First-principles data

bare ZrN(100), ordered monolayer of the carboxylic acid C11H5F17O2 (R-COOH → RCOO* + ½ H2, R = 1H,1H,2H,2H-perfluorodecyl), 3.18 molecules per nm², 2 per cell; rev-vdW-DF2 (remark: this kind of calculation missed its lab check; such tilts were far too large); average chain tilt angle with respect to the surface normal: 39.5 degrees
bare Ta(110), ordered monolayer of the alkyne C14H26 (R-C≡CH → RCC* + ½ H2, R = dodecyl), 5.21 molecules per nm², 2 per cell; rev-vdW-DF2 (remark: this kind of calculation missed its lab check; such tilts were far too large); average chain tilt angle with respect to the surface normal: 22 degrees
clean hexagonal La2O3(0001) slab, ordered monolayer of the sulfonic acid C8H18O3S (R-SO3H → RSO3* + H*, R = octyl, H* on a surface anion), 3.74 molecules/nm², 2 per cell; rev-vdW-DF2 (remark: this kind of calculation missed its lab check; such tilts were far too large; includes a rearrangement of the surface); average chain tilt angle with respect to the surface normal: 47.5 degrees
uncoated NiAl(110) substrate, ordered monolayer of the carboxylic acid C12H22O2 (R-COOH → RCOO* + ½ H2, R = undec-10-enyl), 3.46 molecules/nm², 2 per cell; rev-vdW-DF2 (remark: this kind of calculation missed its lab check; such tilts were far too large); average chain tilt angle with respect to the surface normal: 52 degrees
clean Au(111), ordered monolayer of the carboxylic acid C8H8O2 (R-COOH → RCOO* + ½ H2, R = benzyl), 4.58 molecules/nm², 2 per cell; rev-vdW-DF2 (remark: this kind of calculation missed its lab check; such tilts were far too large; without the herringbone reconstruction); average chain tilt angle with respect to the surface normal: 38 degrees
clean Ti(0001), ordered monolayer of the thiol C18H38S (R-SH → RS* + ½ H2, R = octadecyl), 5.39 molecules/nm², 2 per cell; rev-vdW-DF2 (remark: this kind of calculation missed its lab check; r2SCAN+rVV10's magnetism here may be an artefact; such tilts were far too large; without spin, though the layer may be magnetic); average chain tilt angle with respect to the surface normal: 27.5 degrees
uncoated RuAl(110) substrate, ordered monolayer of the alcohol C10H5F17O (R-OH → RO* + ½ H2, R = 1H,1H,2H,2H-perfluorodecyl), 2.28 molecules/nm², 2 per cell; rev-vdW-DF2 (remark: this kind of calculation missed its lab check; r2SCAN+rVV10's magnetism here may be an artefact; such tilts were far too large); average chain tilt angle with respect to the surface normal: 55.5 degrees
TiO2 (anatase, (101) surface, no adsorbates), ordered monolayer of the thiol C6HF5S (R-SH → RS* + H*, R = pentafluorophenyl, H* on a surface anion), 3.45 molecules/nm², 2 per cell; rev-vdW-DF2 (remark: this kind of calculation missed its lab check; such tilts were far too large); average chain tilt angle with respect to the surface normal: 46.5 degrees